Computed values

We ran LAK on r2SCAN geometries on an O atom (of a hydroxyl; neighbours Ga at 1.84 Å (which has 4 O), In at 2.12 Å (5 O); H at 1.042 Å; 1.04 Å from the defect) at interstitial H (charge +1; as a hydroxyl; nearest metals Ga at 2.3 Å, In at 2.7 Å, In at 2.8 Å, Ga at 2.8 Å and In at 3.0 Å) in InGaZnO4 in the amorphous state (remark: such values missed their lab check; a learned potential made the glass) and found that its NQCC C_Q for ¹⁷O is 5.45 MHz and its electric field gradient asymmetry parameter is 0.15. When randomly distributed substitutional Ge on Si sites in NiSi2 (nickel disilicide) (Fm-3m) (defect-to-lattice-site ratio 12.1:100, corresponding to 18% of the silicon positions) is calculated with r2SCAN on PBEsol geometries, the approximate relative contribution of nickel to the PDOS at E_F is 64 %, the approximate relative contribution of silicon to the PDOS at E_F is 26 % and the approximate relative contribution of germanium to the PDOS at E_F is 10 %. When a Ca atom occupying a Si lattice site in zinc blende GeSi (modeled as ordered, 1 x 10^20 uncharged defects per cm^3, with off-centering of the calcium atom) is calculated with r2SCAN + T-matrix and Boltzmann transport (remark: this method missed its lab check; rough, as its electronic state depends on the k-points; the real, disordered material conducts heat much less well; rough, as an atom is too loosely held to be harmonic; sensitive to a small gap between the defect's levels), the average rate of phonon scattering by defects at 0.5 THz from bond-stiffness changes alone is 0.097 ns⁻¹, the average rate of phonon scattering by defects at 1 THz from bond-stiffness changes alone is 3.3 ns⁻¹, the average rate of phonon scattering by defects at 1.5 THz from bond-stiffness changes alone is 13 ns⁻¹, the average rate of phonon scattering by defects at 2 THz from bond-stiffness changes alone is 140 ns⁻¹, the average rate of phonon scattering by defects at 3 THz from bond-stiffness changes alone is 140 ns⁻¹ and the average rate of phonon scattering by defects at 4 THz from bond-stiffness changes alone is 120 ns⁻¹. When a surface Hf atom (bonded to 6 O, and to Xe of the adsorbate; 1.2 Å below the adsorbate-free surface's top heavy atom) beside reacted XeF2 (split into Xe (on Hf) and 2 × F (on Hf)) on bare (-111) surface of monoclinic HfO2 (adsorbed at a surface density of 0.76 × 10¹⁴ per cm²) is calculated with r2SCAN ΔSCF on r2SCAN+rVV10 geometries (remark: its lab check passed, but had no case like this; other products may be lower; less sure for a transition metal in a compound), the Hf 4f7/2 binding energy shift relative to the substrate peak is 0.19 eV, the Hf 4f7/2 core-level shift excluding final-state screening, relative to the same line of the substrate is 0.15 eV and the ΔBE_final(Hf 4f7/2) vs. substrate peak is 0.04 eV. When the reaction CCCHCHCCO* → CCHCHCC* + CO* on Mo(111) is calculated with harmonic transition-state theory on r2SCAN+rVV10//rev-vdW-DF2 (remark: the same calculation in rev-vdW-DF2 missed its lab check on barriers; the saddle has no imaginary mode on a rigid slab), the log10(k_1/s⁻¹), forward step, T = 200 °C is 5.5, the log10(k_1/s⁻¹), forward step, T = 300 °C is 6.9 and the log10(k_1/s⁻¹), forward step, T = 400 °C is 7.9. We ran HSE06 on r2SCAN geometries on lutetium-doped In2O3 (Ia-3) containing 9.5×10²⁰ cm⁻³ of substitutional Lu_In (3.12% of that sublattice) (charge-neutral periodic doping, site bonded to 6 oxygen atoms, cell fixed to the undoped r2SCAN lattice, dopant site symmetry 2, no spin-orbit interaction) (remark: not checked against measurements; another form is close in energy, and other methods may prefer it) and found that its change in VBM energy due to doping, with the host atom cores as reference is -0.010 eV, its spectral weight retained by the valence band edge is 97 %, its Lu-projected weight of the valence-band edge is 0.1 %, its doping-induced conduction band edge shift (aligned at the host cores) is 0.084 eV, its Bloch character retained by the conduction band edge is 98 % and its Lu share of the CB edge is 1.0 %. We ran GGA-PBEsol on vacancy-mediated Sn diffusion on the Ta sublattice in body-centered cubic tantalum (path: the lowest for long-range travel) (remark: a rival form or path lies close; this method missed its lab check) and found that its migration volume ΔV_m = ∂E_m/∂P is 0.4 Å^3, its strain derivative of the migration barrier for biaxial strain in the (110) plane (tensile positive), minimum over orientations is -69 meV/%, its strain derivative of the migration barrier for biaxial strain in the (110) plane (tensile positive), maximum over orientations is 43 meV/%, its lowest (signed) strain coefficient of the migration energy among orientations, under uniaxial tension along [100] is -13 meV/% and its largest (most positive) strain coefficient of the migration energy among orientations, under uniaxial tension along [100] is 5 meV/%. When an O atom (bonded to 2 Ga and 1 Zn; 2.51 Å from the defect) at interstitial H (charge -1; as a hydroxyl; nearest metals Ga at 2.4 Å, In at 2.4 Å, Ga at 2.6 Å, Ga at 2.7 Å and Ga at 3.3 Å) in a-InGaZnO (In:Ga:Zn = 1:4:1) is calculated with r²SCAN (remark: such values missed their lab check; a learned potential made the glass; metals trap two of the electrons, and in HSE06 such forms are almost never as stable as charge +1; includes a lasting rearrangement of the glass), the NQCC C_Q for ¹⁷O is 5.04 MHz and the electric field gradient asymmetry parameter is 0.80. We ran CCSD(T)//ωB97X-D3(BJ) on the gas-phase dissociative electron attachment e⁻ + InH2F → InH2 + F⁻ (remark: not checked against measurements) and found that its thermochemical threshold at 0 K is 1.79 eV. We ran DD-r2SCAN on a Br atom occupying an O lattice site in alpha-quartz silica (M_tot = 1 μ_B at q = 0, M_tot = 0 μ_B at q = -1) and found that its mass-weighted lattice relaxation ΔQ between the 0 and -1 charge states is 7.52 amu^½ Å and its ΔR_max between charge states 0 and -1 is 0.55 angstrom. We ran optB88-vdW//rev-vdW-DF2 on CH3N(CH2)CH3 adsorbed on Pt(111) (remark: the same calculation in rev-vdW-DF2 missed its lab check) and found that its reaction energy to form it from the gases CH4, NH3 and H2 is 1.47 eV. When gallium-doped In2O3 (Ia-3) containing 4.8×10²⁰ cm⁻³ of substitutional Ga_In (1.56% of that sublattice) (charge-neutral periodic doping, site bonded to 6 oxygen atoms, cell fixed to the undoped r2SCAN lattice, dopant site symmetry -3, no spin-orbit interaction) is calculated with TASK on r2SCAN geometries (remark: not checked against measurements; another form is close in energy, and other methods may prefer it), the number of free carriers per dopant atom in the host bands is 0.00. We ran HSE06 ΔSCF on r2SCAN+rVV10 geometries on a Hf atom (in Cl3Hf; bonded to 3 Cl, and to 2 N of the surface) of the adsorbed product of the step N-H* + HfCl4 → N-HfCl3* + HCl on Si(100)-(2×1), with one NH2 and one H on each dimer, and every NH2 on the same side of the row (coverage 0.85 per nm²) (remark: not checked against measurements; the product may have lower forms; less sure, as electrons probably drifted into a level that the hole pulls down; less sure for a transition metal in a compound) and found that its Hf 4f7/2 core-level shift with respect to Hf bound to 4 Cl atoms in gaseous HfCl4 is -3.50 eV. When the etch step (*Ge)2(*GeH)GeH + H2(g) → (*Ge)(*GeH)GeH2 + *GeH (H2 breaking the Ge-Ge back bond) on (100) germanium with a 2×1 dimer reconstruction and every dimer atom singly H-terminated (1.28 nm² surface cell) is calculated with RPBE//r2SCAN+rVV10 (remark: r2SCAN+rVV10 missed its lab check on barriers), the energy barrier from the adsorbed reactants to the transition state is 2.27 eV, the energy of the transition state with respect to the infinitely separated reactants is 2.34 eV, the ΔE‡_rev is 1.36 eV and the effective barrier (largest energy rise from an earlier to a later state along the pathway) is 2.34 eV. We ran rev-vdW-DF2 on an adlayer of atomic Cl on Ni-terminated δ-Ni2Si(100) (axes b < a < c) (1.05 nm² cell) (remark: not checked against measurements) and found that its mean energy of formation per adsorbate from Cl2(g) at 1.0 per nm² is -2.15 eV, its mean energy of formation per adsorbate from Cl2(g) at 1.9 per nm² is -2.12 eV, its mean energy of formation per adsorbate from Cl2(g) at 3.8 per nm² is -2.01 eV, its mean energy of formation per adsorbate from Cl2(g) at 5.7 per nm² is -1.95 eV, its mean energy of formation per adsorbate from Cl2(g) at 7.6 per nm² is -1.92 eV and its mean energy of formation per adsorbate from Cl2(g) at 8.6 per nm² is -1.76 eV. When bis(ethylcyclopentadienyl)ruthenium adsorbed on a full inhibitor layer of bis(dimethylamino)dimethylsilane (bound by SiMe2(NMe2)2 + H* → SiC4H12N* + C2H7N; 2.0 per nm²), less one molecule per cell, on β-Si3N4(0001) with mixed OH/NH termination (6.0 and 6.0 groups per nm², respectively) (1.50 nm² supercell) is calculated with transition-state theory on ωB97M-V//r2SCAN+rVV10 (remark: not checked against measurements; the slab has a lower form; with estimated vibrations), the Arrhenius parameter E_a of molecular desorption at 250 °C is 1.15 eV, the common logarithm of k_des in s⁻¹ for the molecularly adsorbed species leaving intact at 150 °C is 4.6, the common logarithm of k_des in s⁻¹ for the molecularly adsorbed species leaving intact at 250 °C is 7.2 and the common logarithm of k_des in s⁻¹ for the molecularly adsorbed species leaving intact at 350 °C is 9.0. We ran DD-PBE0 on HSE06 geometries on a P vacancy in zinc blende indium phosphide (F-43m) (charge +2, spin 1/2, about C3v symmetry, nucleus: In with 3 P at 2.51 Å, with the most spin, mean of 3 alike) (remark: this charge is never the stable one) and found that its ∫(ρ↑ − ρ↓) dV over the atom's Voronoi cell is 0.163 electrons. When an In atom (bonded to 5 O; 2.89 Å from the defect) at an O vacancy holding two H (charge 0; as two H on metals; the missing O was bonded to 4 In; nearest metals In at 2.0 Å, In at 2.1 Å, In at 2.9 Å, In at 3.2 Å and In at 3.6 Å) in In2O3 in the amorphous state is calculated with r²SCAN (remark: such values missed their lab check, which had only other elements; a learned potential made the glass; the structure isn't a minimum in HSE06), the ¹¹⁵In C_Q is 277 MHz and the electric field gradient asymmetry parameter is 0.73. We ran LAK on r2SCAN geometries on an O atom (bonded to 1 Ga and 3 Zn; 3.74 Å from the defect) at an O vacancy holding one H (charge +1; as H on metal; the missing O was bonded to 1 In, 1 Ga and 2 Zn; nearest metals Zn at 1.6 Å, In at 2.0 Å, Ga at 2.5 Å, Zn at 3.1 Å and Zn at 3.3 Å) in a-InGaZnO (In:Ga:Zn = 1:1:2) (remark: such values missed their lab check; a learned potential made the glass; includes a lasting rearrangement of the glass) and found that its NQCC C_Q for ¹⁷O is -3.92 MHz. We ran HSE06 on an interstitial F atom in α-gallium nitride (lowest-energy configuration for each charge state) (remark: it may have changed its form; not checked against measurements) and found that its change in defect formation energy at +2% biaxial strain in the (001) plane for charge state +1, with the Fermi level at the VBM is -73 meV. We ran r2SCAN+rVV10 on the reaction Ru(EtCp)2 → C14H17Ru* + H* (dissociative adsorption) on (0001)-oriented Ru surface carrying 25% of a monolayer of O in hcp hollows with 2×2 ordering (1.01 nm² surface cell) and found that its Bader partial charge of the reacting ruthenium atom at the transition state is 0.24 e, its Bader partial charge of the reacting oxygen atom at the transition state is -0.94 e, its Bader partial charge of the reacting carbon atom at the transition state is -0.18 e and its Bader partial charge of the reacting hydrogen atom at the transition state is -0.07 e. We ran transition-state theory on optB88-vdW//r2SCAN+rVV10 on the reaction [S]* + Hf(NEtMe)4 → NEtMe* + [S]Hf(NEtMe)3* (Hf(NEtMe)4 = tetrakis(ethylmethylamido)hafnium) at a full inhibitor layer of butanethiol (bound by BuSH → C4H9* + S* + ½ H2; 2.7 per nm²) on bare W(110) surface (1.48 nm² slab cell, gas phase at 10 Pa) (remark: not checked against measurements; an unconfirmed saddle; its electronic state is in doubt; with estimated vibrations) and found that its log10 k_fwd (k_fwd in s⁻¹, adsorbed reactant) at 250 °C is -3.1. When the reaction CO* → C* + O* on Al/Sc-terminated Al3Sc(111) is calculated with harmonic transition-state theory on RPBE//rev-vdW-DF2 (remark: no saddle, as the path falls straight to the products), the log10(k_1/s⁻¹), forward step, T = 200 °C is 1.9, the log10(k_1/s⁻¹), forward step, T = 300 °C is 3.6, the log10(k_1/s⁻¹), forward step, T = 400 °C is 4.8 and the log₁₀ of the surface reaction probability per collision from the gas phase at 300 °C is -5.2. When rutile TiO2 ((100) film clamped to the lattice of IrO2, space group Pnn2, the ideal rutile cell's axes, single domain at 0 K and fixed strain) is calculated with GGA-PBEsol (remark: the same calculation in r2SCAN+rVV10 missed its lab check; the cell is polar, so this may be a frozen ferroelectric's response; undoped rutile TiO2 comes out much too soft), the cross-plane relative permittivity ε_r from the D–E chord between ±1 MV/cm is 74.1, the induced polarization along the film normal at E = 1 MV/cm is 6.47 μC cm⁻² and the stored energy density at an out-of-plane field of 1 MV/cm is 3.21 J/cm³.